[TASK] Al5NPAs3 in Imm2, lattice fixed to that of Ga5NPAs3: hole mass (harmonic mean over directions) = 0.358 m_e
[r2SCAN] ordered In0.75Ga0.25As0.5Sb0.5 in Pmm2, +1% [010] uniaxial strain: longest distance from As to its first shell of neighbours = 2.680 Å, mean transverse strain = -0.268 %
[r2SCAN] La5Ag4Si in P4/mmm: density = 7.010 g/cm³, mean distance to the nearest neighbour = 3.246 Å, lattice constant a = 3.839 Å, lattice constant c = 18.55 Å, mean distance from the Si site to its 8 nearest neighbours = 3.154 Å
[PET-OMat-S (machine-learned potential)] ScRh2NiB in P4/mmm: volume = 13.3 Å³/atom